Simulation summary

[rev-vdW-DF2] CH2CHO_ads on molybdenum (110): nearest-neighbour C_ads–Mo_surf distance = 2.29 Å, nearest-neighbour H_ads–Mo_surf distance = 2.15 Å, nearest-neighbour O_ads–Mo_surf distance = 2.12 Å, maximum C–H bond distance in the adsorbate = 1.14 Å, d_C–C of the adsorbed species = 1.45 Å, C-O bond length of the adsorbed species = 1.39 Å